Calculated properties

AM05 gives CoPt₂Si₆ (I4/mmm) (+6.75% shear, axes [100] and [001]) a density of states within about 0.2 eV of the Fermi level of 0.175 states/eV per atom, an energy relative to the unstrained cell of 12.74 meV/atom and a shear stress of 4.173 GPa.

PBEsol predicts that SmGd (P6₃/mmc) has a density of states within about 0.2 eV of the Fermi level of 4.779 states/eV per atom, a spin polarisation near the Fermi level of 53.53 % and a largest spin moment on one atom of 7.375 μB.

rev-vdW-DF2 predicts that Si5C3Ge2 (Cm) has a density of states within about 0.2 eV of the Fermi level of 0.175 states/eV per atom.

PBE predicts that W2AlN3 (Immm) (at 16 GPa) has a density of states within about 0.2 eV of the Fermi level of 0.245 states/eV per atom.

r2SCAN predicts that LiZn2Pt (Fm-3m) has a density of states within about 0.2 eV of the Fermi level of 0.290 states/eV per atom and a mean Fermi velocity of 10.55 10⁵ m/s.

vdW-DF2 predicts that KCuMoN₂ (P-4m2) (uniaxial [100] strain of -1.5%, laterally clamped) has a density of states within about 0.2 eV of the Fermi level of 0.632 states/eV per atom, an energy relative to the unstrained cell of 1.535 meV/atom and a uniaxial stress, positive in tension of -2.081 GPa.

r2SCAN predicts that Ni₃Ag₃Al₂ (Pmm2) has a density of states within about 0.2 eV of the Fermi level of 0.504 states/eV per atom.

PBEsol gives OsNi2Si (Fm-3m) (on the lattice of MnNi2Si) a density of states within about 0.2 eV of the Fermi level of 0.968 states/eV per atom, a mean Fermi velocity of 2.160 10⁵ m/s, an elastic constant C11 of 228.5 GPa, an elastic constant C12 of 396.0 GPa, an elastic constant C44 of 46.11 GPa and a largest spin moment on one atom of 0.000 μB.